Calculations on the defect pair of interstitial oxygen and off-center fluorine substituting for ruthenium in AlRu [Pm$\bar{3}$m, no. 221] (CsCl type structure, 108-site supercell, 5.41 Å apart, sharing no host neighbours, F beside 2 Al, O beside 2 Al and 1 Ru) with r²SCAN yield a minimum O-Al distance of 1.80 angstrom.